ωB97M-V/SMD//B3LYP-D4 run on the first transition state in the aqueous cleavage of the Y-O bond of YF2(H2O)-OY(OH)2(H2O) (a cluster model of Y2O3) by F⁻, 3 further explicit waters, etchant at 1 mol/L, a path on which the metal first binds the new group; at this point: Y-F forms finished: Wiberg bond index (WBI) for the Y-O bond to the departing group = 0.41, IAO partial charge of the central Y = 1.46 e, leaving O atom charge (IAO) = -0.86 e, bond order (Wiberg) of the nascent Y–F bond = 0.11
ωB97M-V/SMD//B3LYP-D4 run on second transition state for Y–O bond cleavage in the Y2O3 cluster model YF2(H2O)-OY(OH)2(H2O) by HF and H3O⁺ in aqueous solution, 3 further explicit waters, etchant at 1 mol/L, its parts already together, a path on which the metal first binds the new group; at this point: Y-O breaks finished: Wiberg bond index (WBI) for the Y-O bond to the departing group = 0.08, IAO partial charge of the central Y = 1.59 e, leaving O atom charge (IAO) = -0.85 e
ωB97M-V/SMD//B3LYP-D4 run on first transition state in the aqueous cleavage of the Y-O bond of Y(OH)2(H2O)-OSi(OH)3 (a cluster model of a silicate of Y) by HCl, 3 further explicit waters, etchant at 1 mol/L, its parts already together, a path on which the metal first binds the new group; at this point: Y-Cl forms finished: Wiberg bond index (WBI) for the Y-O bond to the departing group = 0.60, IAO partial charge of the central Y = 1.37 e, leaving O atom charge (IAO) = -1.01 e, bond order (Wiberg) of the nascent Y–Cl bond = 0.22
ωB97M-V/SMD//B3LYP-D4 run on the third transition state in the aqueous cleavage of the Y-O bond of Y(OH)2(H2O)-OY(OH)2(H2O) (a cluster model of Y2O3) by HF2⁻, 3 further explicit waters, etchant at 1 mol/L, a path on which the metal first binds the new group; at this point: Y-O breaks finished: Wiberg bond index (WBI) for the Y-O bond to the departing group = 0.08, IAO partial charge of the central Y = 1.51 e, leaving O atom charge (IAO) = -0.88 e
ωB97M-V/SMD//B3LYP-D4 run on aqueous Y(OH)F(H2O)-OY(OH)2(H2O), before any attack on the bond shown by the dash, its lowest tautomer has a proton moved finished: Wiberg bond index (WBI) for the Y-O bond to the departing group = 0.48, IAO partial charge of the central Y = 1.62 e, leaving O atom charge (IAO) = -0.84 e, highest occupied orbital eigenvalue εH = -10.507 eV, E_LUMO (possibly a diffuse state) = 0.458 eV
ωB97M-V/SMD//B3LYP-D4 run on the intermediate in the aqueous cleavage of the Y-O bond of YCl2(H2O)-OY(OH)2(H2O) (a cluster model of Y2O3) by F⁻, 3 further explicit waters, etchant at 1 mol/L, a path on which the metal first binds the new group; at this point: with the bond whole and a new group other than water on the metal finished: Wiberg bond index (WBI) for the Y-O bond to the departing group = 0.45, IAO partial charge of the central Y = 1.22 e, leaving O atom charge (IAO) = -0.84 e, Wiberg bond index of the newly formed Y–F bond = 0.54
ωB97M-V/SMD//B3LYP-D4 run on fourth transition state in the aqueous cleavage of the Y-O bond of Y(OH)F(H2O)-OY(OH)2(H2O) (a cluster model of Y2O3) by H3PO4, 3 further explicit waters, etchant at 1 mol/L, a path on which the metal first binds the new group; at this point: Y-O breaks (remark: the vibrations don't confirm a saddle) finished: Wiberg bond index (WBI) for the Y-O bond to the departing group = 0.05, IAO partial charge of the central Y = 1.49 e, leaving O atom charge (IAO) = -0.71 e
ωB97M-V/SMD//B3LYP-D4 run on the third intermediate in the aqueous cleavage of the Y-O bond of Y(OH)2(H2O)-OSi(OH)3 (a cluster model of a silicate of Y) by HF2⁻, 3 further explicit waters, etchant at 1 mol/L, a path on which the metal first binds the new group; at this point: with the bond whole and a new group other than water on the metal finished: Wiberg bond index (WBI) for the Y-O bond to the departing group = 0.27, IAO partial charge of the central Y = 1.46 e, leaving O atom charge (IAO) = -0.88 e
ωB97M-V/SMD//B3LYP-D4 run on first transition state in the aqueous cleavage of the Y-O bond of Y(OH)F(H2O)-OY(OH)2(H2O) (a cluster model of Y2O3) by H2O2 (keeping its O-O bond), 3 further explicit waters, etchant at 1 mol/L, a path on which the metal first binds the new group; at this point: Y-O forms and H transfer finished: Wiberg bond index (WBI) for the Y-O bond to the departing group = 0.47, IAO partial charge of the central Y = 1.54 e, leaving O atom charge (IAO) = -0.83 e, bond order (Wiberg) of the nascent Y–O bond = 0.09
ωB97M-V/SMD//B3LYP-D4 run on second transition state for cleavage of the Y–O bond in the Y2O3 cluster model YF2(H2O)-OY(OH)2(H2O) by HF2⁻ in water, 3 further explicit waters, etchant at 1 mol/L, a path on which the metal first binds the new group; at this point: Y-F forms finished: Wiberg bond index (WBI) for the Y-O bond to the departing group = 0.44, IAO partial charge of the central Y = 1.50 e, leaving O atom charge (IAO) = -0.85 e, bond order (Wiberg) of the nascent Y–F bond = 0.08
ωB97M-V/SMD//B3LYP-D4 run on first transition state encountered when HF and H3O⁺ jointly cleave the Y-O bond of Y(OH)2(H2O)-OY(OH)2(H2O) (a cluster representing Y2O3) in aqueous solution, 3 further explicit waters, etchant at 1 mol/L, its parts already together, a path on which the metal first binds the new group; at this point: Y-F forms finished: Wiberg bond index (WBI) for the Y-O bond to the departing group = 0.50, IAO partial charge of the central Y = 1.49 e, leaving O atom charge (IAO) = -0.83 e, bond order (Wiberg) of the nascent Y–F bond = 0.12
ωB97M-V/SMD//B3LYP-D4 run on second transition state in the aqueous cleavage of the Y-O bond of Y(OH)2(H2O)-OSi(OH)3 (a cluster model of a silicate of Y) by H3PO4, 3 further explicit waters, etchant at 1 mol/L, a path on which the metal first binds the new group; at this point: 2 H transfers finished: Wiberg bond index (WBI) for the Y-O bond to the departing group = 0.41, IAO partial charge of the central Y = 1.43 e, leaving O atom charge (IAO) = -0.95 e
ωB97M-V/SMD//B3LYP-D4 run on second transition state for Y–O bond cleavage in Y(OH)2(H2O)-OY(OH)2(H2O) (Y2O3 cluster model) by HF in aqueous solution, 3 further explicit waters, etchant at 1 mol/L, a path on which the metal first binds the new group; at this point: Y-O breaks finished: Wiberg bond index (WBI) for the Y-O bond to the departing group = 0.09, IAO partial charge of the central Y = 1.53 e, leaving O atom charge (IAO) = -0.87 e
ωB97M-V/SMD//B3LYP-D4 run on second intermediate in the aqueous cleavage of the Y-O bond of Y(OH)2(H2O)-OSi(OH)3 (a cluster model of a silicate of Y) by F⁻, 3 further explicit waters, etchant at 1 mol/L, a path on which the metal first binds the new group; at this point: with the bond whole and a new group other than water on the metal finished: Wiberg bond index (WBI) for the Y-O bond to the departing group = 0.25, IAO partial charge of the central Y = 1.45 e, leaving O atom charge (IAO) = -0.89 e, Wiberg bond index of the newly formed Y–F bond = 0.63
ωB97M-V/SMD//B3LYP-D4 run on second intermediate in the aqueous cleavage of the Y-O bond of YF2(H2O)-OY(OH)2(H2O) (a cluster model of Y2O3) by F⁻, 3 further explicit waters, etchant at 1 mol/L, a path on which the metal first binds the new group; at this point: with the bond whole and a new group other than water on the metal finished: Wiberg bond index (WBI) for the Y-O bond to the departing group = 0.21, IAO partial charge of the central Y = 1.50 e, leaving O atom charge (IAO) = -0.68 e
ωB97M-V/SMD//B3LYP-D4 run on transition state in the aqueous cleavage of the Y-O bond of Y(OH)2(H2O)-OSi(OH)3 (a cluster model of a silicate of Y) by acid hydrolysis with H3O⁺, 3 further explicit waters, etchant at 1 mol/L, hydrolysis; at this point: Y-O breaks finished: Wiberg bond index (WBI) for the Y-O bond to the departing group = 0.09, IAO partial charge of the central Y = 1.50 e, leaving O atom charge (IAO) = -1.05 e
ωB97M-V/SMD//B3LYP-D4 run on second transition state for Y–O bond cleavage in the Y2O3 cluster model Y(OH)2(H2O)-OY(OH)2(H2O) by HF and H3O⁺ in aqueous solution, 3 further explicit waters, etchant at 1 mol/L, its parts already together, a path on which the metal first binds the new group; at this point: 2 H transfers finished: Wiberg bond index (WBI) for the Y-O bond to the departing group = 0.23, IAO partial charge of the central Y = 1.57 e, leaving O atom charge (IAO) = -0.69 e
ωB97M-V/SMD//B3LYP-D4 run on second intermediate in the aqueous cleavage of the Y-O bond of Y(OH)2(H2O)-OSi(OH)3 (a cluster model of a silicate of Y) by HF2⁻, 3 further explicit waters, etchant at 1 mol/L, a path on which the metal first binds the new group; at this point: with the bond whole and a new group other than water on the metal finished: Wiberg bond index (WBI) for the Y-O bond to the departing group = 0.38, IAO partial charge of the central Y = 1.43 e, leaving O atom charge (IAO) = -1.02 e
ωB97M-V/SMD//B3LYP-D4 run on YCl2(H2O)-OY(OH)2(H2O) (solvent: water), before any attack on the bond shown by the dash, its lowest tautomer has a proton moved finished: Wiberg bond index (WBI) for the Y-O bond to the departing group = 0.54, IAO partial charge of the central Y = 1.39 e, leaving O atom charge (IAO) = -0.82 e, highest occupied orbital eigenvalue εH = -10.327 eV, E_LUMO (possibly a diffuse state) = 0.377 eV
ωB97M-V/SMD//B3LYP-D4 run on the transition state in the aqueous cleavage of the Y-O bond of Y(OH)2(H2O)-OY(OH)2(H2O) (a cluster model of Y2O3) by water, 3 further explicit waters, in pure water, hydrolysis; at this point: Y-O breaks finished: Wiberg bond index (WBI) for the Y-O bond to the departing group = 0.07, IAO partial charge of the central Y = 1.54 e, leaving O atom charge (IAO) = -0.88 e
ωB97M-V/SMD//B3LYP-D4 run on the first transition state in the aqueous cleavage of the Y-O bond of Y(OH)2(H2O)-OY(OH)2(H2O) (a cluster model of Y2O3) by H2O2 (keeping its O-O bond), 3 further explicit waters, etchant at 1 mol/L, a path on which the metal first binds the new group; at this point: Y-O forms finished: Wiberg bond index (WBI) for the Y-O bond to the departing group = 0.42, IAO partial charge of the central Y = 1.43 e, leaving O atom charge (IAO) = -0.83 e, bond order (Wiberg) of the nascent Y–O bond = 0.11